Calculated properties

r2SCAN predicts that In2RhPr in Cmcm has a formation energy per atom of -0.72 eV/atom.

r2SCAN gives Dy2Fe17C3 in R-3m a formation energy per atom of -0.06 eV/atom.